DFT results

Mg$_{2}$Zr$_{2}$Ti(110) surface (space group I4/mmm), 8.5 Å film by DFT-LDA (remark: doubtful: it includes the strain energy of another functional's geometry) → surface energy 1.55 J/m²
B2 ScZn (space group Pm-3m) by GGA-PBEsol → density of states within about 0.4 eV of the Fermi level 0.866 states/eV per atom
VTe2H (space group R3m), sheet, 1 layer by r2SCAN meta-GGA → electron affinity 4.00 eV
Ca$_{2}$ZnNSb (space group P2$_{1}$/m) by HSEsol → volume 21.3 Å³ per atom
Ba$_{2}$CaPd$_{3}$Bi$_{4}$ (space group P$\bar{4}$m2), neutral Pd vacancy (5-fold site), 30-atom cell by DFT-LDA → density of states within about 0.4 eV of the Fermi level 0.511 states/eV per atom
SrAg$_{3}$Ga(100) surface (space group I4mm), 4.7 Å film by r2SCAN meta-GGA → surface energy 0.76 J/m²
MgSc$_{2}$Zn(110) surface (space group Fm$\bar{3}$m), 4.8 Å film by BEEF-vdW → work function 3.85 eV
Ba$_{2}$BiNbO$_{6}$ (space group C2/m) by MACE-MPA-0 (machine-learned potential) → volume 16.4 Å³ per atom
Ti$_{2}$In$_{5}$, thin (100)-oriented layer, about 10 Å thick, with Cd for the outermost In by GGA-PBEsol (remark: doubtful) → density of states within about 0.2 eV of the Fermi level 0.961 states/eV per atom
EuPtGe3 (space group I4mm) by GGA-PBEsol (remark: doubtful) → density of states within about 0.2 eV of the Fermi level 0.648 states/eV per atom, spin polarisation near the Fermi level 48.14 %
Cd$_{2}$Zn$_{2}$S$_{3}$Te (space group P3m1), P dopant on a Te site (next to 1 Cd and 3 Zn), 1 in 6 by SevenNet-0 (machine-learned potential) → substitution energy 0.65 eV
MnCr2GeSe6 (space group R3) by HSE06 hybrid DFT → density of states within about 0.4 eV of the Fermi level 0.200 states/eV per atom, spin polarisation near the Fermi level 27.07 %, largest spin moment on one atom 4.397 μB
Hf$_{2}$CSn (space group R$\bar{3}$m), neutral C vacancy, 28-atom cell by GGA-PBEsol (remark: doubtful: the average over energy may be far from the value at the Fermi level itself, and can even change the other way) → density of states within about 0.4 eV of the Fermi level 0.473 states/eV per atom
CaH$_{4}$O$_{2}$Br$_{2}$ (space group C2/m) by WC → volume 18.6 Å³ per atom
TaRh$_{6}$Pt$_{5}$ (space group Cmmm), neutral Pt vacancy (site 2 of 3), 36-atom cell by HSE06 hybrid DFT → density of states within about 0.4 eV of the Fermi level 0.751 states/eV per atom
MgSc$_{2}$In (space group Fm$\bar{3}$m), Ca dopant on a Mg site, 1 in 8 by r2SCAN meta-GGA → lattice constant a 7.138 Å, mean distance from the doped site to its 8 nearest neighbours 3.194 Å, change in volume per atom 1.782 %